* MgIr3 (space group Imm2), at 3 GPa: r2SCAN lowest optical phonon frequency at Γ (imaginary shown as negative) 122.2 cm-1
* PtPdSi4 (space group P4/mmm), at 10 GPa: HISS volume 14.8 A^3/atom
* LaTlSSe (space group P-6m2): r2SCAN+rVV10 directional harmonic mean hole mass ⟨1/m_h*⟩⁻¹ 0.408 mₑ
* Ag2TiCrS4 (space group P2/m): HSE06 (remark: doubtful) net spin moment 0.25 μB/atom
* MgIn2SnAs4 (space group I-42m): r2SCAN (remark: without LO-TO splitting) highest optical phonon frequency at Γ 290 cm-1
* Hg2Zn4Se3Te3 (space group P3m1): PBEsol (remark: doubtful) average lattice thermal conductivity at 300 K 1.378 W/mK, phonon thermal conductivity κ_ph in the plane normal to c at 300 K 1.742 W/mK, κ_ph ∥ c at 300 K 0.651 W/mK, Tr(κ_L)/3 at 300 K with zero isotopic mass variance 1.397 W/mK
* Sn2Pb2S3Se (space group Cm): HSE06 electron effective mass m* 0.15 mₑ
* Sc4As3Se (space group Pm-3m): SCAN+rVV10 volume 20.3 A^3/atom
* HfTiZr2N (space group Pmmm): PBEsol electronic DOS in a window of about ±0.4 eV centered on the Fermi energy 0.928 states/eV per atom, highest zone-center phonon frequency of the computed cell 560.4 cm-1, enthalpy of mixing ΔH_mix from the P4/mmm end members Hf2Zr2N and Ti2Zr2N -3.010 meV per atom
* Rb2YScS4 (space group P-3m1): r2SCAN lowest optical phonon frequency at Γ (imaginary shown as negative) 51.74 cm-1, average lattice thermal conductivity at 300 K 3.817 W/mK, phonon thermal conductivity κ_ph in the plane normal to c at 300 K 4.494 W/mK, κ_ph ∥ c at 300 K 2.464 W/mK, Tr(κ_L)/3 at 300 K with zero isotopic mass variance 3.845 W/mK
* CoSnCl5F (space group P1), at 2 GPa: r2SCAN+rVV10 largest on-site spin moment 2.590 Bohr magnetons
* CsKAg2Te2 (space group P-3m1): HSE06 heat of formation -0.78 eV atom⁻¹
* Ag2Pt5Cu (space group I4/mmm): PET-OMAD-S (machine-learned potential) (remark: without LO-TO splitting) highest optical phonon frequency at Γ 219 cm-1
* GaAl2N3 (space group Imm2), -1% biaxial strain in the (001) plane: r2SCAN strain-induced change in total energy 2.080 meV per atom, direction-averaged in-plane stress σ_ip (positive for tension) -3.012 GPa
* RuNiGe2 (space group P4/mmm): LDA heat of formation -0.17 eV atom⁻¹
* CrMn2Ni (space group P4/mmm), +1.5% uniaxial strain along [100], other dimensions held: optB88-vdW (remark: doubtful) net spin moment 1.19 μB/atom
* Cs3Au2Br (space group P4/mmm): PBEsol volume 37.1 A^3/atom
* Pt5Mg (space group P4/mmm): OFR2 electronic DOS in a window of about ±0.2 eV centered on the Fermi energy 1.207 states/eV per atom
* GaAlAsN (space group R3m): HSE06 (remark: doubtful: it includes the strain energy of another functional's geometry) heat of formation -0.34 eV atom⁻¹
* HfPbGe2O8 (space group Pmmm): r2SCAN directional harmonic mean hole mass ⟨1/m_h*⟩⁻¹ 1.622 mₑ
* Cu2Ta3 (space group P-3m1): MACE-MPA-0 (machine-learned potential) volume 16.5 A^3/atom
* TiY3N4 (space group Pm): PET-OMAD-S (machine-learned potential) lowest optical phonon frequency at Γ (imaginary shown as negative) 77.94 cm-1
* Pb3Zn2S5 (space group R3m): r2SCAN+rVV10 directional harmonic mean hole mass ⟨1/m_h*⟩⁻¹ 0.716 mₑ
* PdPt2Bi2 (space group R-3m), -1% biaxial strain in the (0001) plane: r2SCAN electronic DOS in a window of about ±0.2 eV centered on the Fermi energy 0.397 states/eV per atom, strain-induced change in total energy 2.258 meV per atom, direction-averaged in-plane stress σ_ip (positive for tension) -1.645 GPa